Calculated properties

Q: What does HSE06 ΔSCF on r2SCAN geometries give for a Ga atom (neighbours O at 1.81, 1.82, 1.90 and 1.90 Å; nearest metal Ga at 2.98 Å) in amorphous InGaZnO4 of low density (5.24 g/cm³) (defect-free, quenched sample 5) (remark: not checked against measurements; a learned potential made the glass)?
A: The gallium 2p core-level binding energy minus its mean value in the film without defects is 0.02 eV.